Crystal; Space group; Case; Theory; Remark; Work function [eV]; experiment
MgZnO2; Cmmm, no. 65; (010) surface plane, slab thickness = 3.9 Å; GGA-PBE; -; 4.82; -
NbWMo2S8; Cm; sheet, 1 layer; PBE+D3(BJ); -; 5.85; -
ScCu2N2I; P-6m2; (11-20) surface, 8.1 Å film; DFT-LDA; -; 4.77; -
elemental lithium (Li); -; slab cut parallel to the (110) plane, approximately 10 Å thick; GGA-PBEsol; -; 3.32; -
MgAg2; Cmcm, no. 63; (001) surface plane, slab thickness = 7.1 Å; GGA-PBEsol; doubtful: the k-mesh, or the interpolation on it, may be too coarse; 4.28; -
Ga2PSb; R3m; (11-20) surface, 6.1 Å film; DFT-LDA; -; 5.08; -
YTiSi; P4/nmm, no. 129; (100) surface plane, slab thickness = 4.0 Å; r2SCAN meta-GGA; -; 3.17; -
TiSTe; -; free-standing 2D crystal, +3% in-plane biaxial strain; GGA-PBE; doubtful; 4.80; -
GeSSe; P3m1, no. 156; free-standing 2D crystal, 3-layer; PBE+D3(BJ); doubtful; 5.98; -
carborundum (SiC); P3m1, no. 156; (11-20) surface plane, slab thickness = 4.6 Å; GGA-PBEsol; -; 4.96; SiC (phase not stated): work function 3.5 eV (apparent (Richardson) work function, thermionic emission)
alpha-dicobalt silicide; -; (010) surface plane, slab thickness = 3.7 Å; GGA-PBE; -; 4.78; -
Zr4CN3; C2/m; (010) surface, 8.1 Å film; r2SCAN meta-GGA; -; 2.66; -
Bi; -; (0001) film, about 8 Å thick, with Sb for the outermost Bi; PBE+D3(BJ)+SOC; doubtful; 4.62; -
body-centered tetragonal indium metal; -; (001) surface plane, slab thickness = 13.6 Å; GGA-PBEsol; doubtful; 4.09; In (I4/mmm): work function 4.09 eV (polycrystal, photoelectric effect)
CoNiSi4; C2/m, no. 12; (100) surface plane, slab thickness = 12.3 Å; GGA-PBEsol; -; 4.92; -
SnCd2Se2Te; P-3m1, no. 164; (11-20) surface plane, slab thickness = 8.3 Å; GGA-PBEsol; -; 4.46; -
Hf2SSe2Te; -; Nb substituting for Hf (next to 2 S, 2 Se and 2 Te) in a sheet, 12.5% Nb; r2SCAN meta-GGA; doubtful; 4.98; -
BiCu; P63/mmc, no. 194; (11-20) surface plane, slab thickness = 4.4 Å; r2SCAN meta-GGA; -; 4.09; -
TaMoO4; P21/c, no. 14; (001) surface plane, slab thickness = 5.0 Å; GGA-PBEsol; -; 5.28; -
nickel diarsenide (NiAs2); -; slab cut parallel to the (001) plane, approximately 9 Å thick; GGA-PBE; -; 4.59; -
RuRh; C2, no. 5; (100) surface plane, slab thickness = 9.1 Å; DFT-LDA; -; 5.12; -
bcc wolfram; -; (111) surface plane, slab thickness = 7.4 Å; DFT-LDA; -; 4.60; work function 4.3 eV (single crystal, (111) face, thermionic emission)
B2 NiMn; Pm-3m; (110) surface, 8.3 Å film; GGA-PBE; -; 4.55; -
C2Si; P3m1; (11-20) surface, 7.3 Å film; HSE03; -; 4.77; -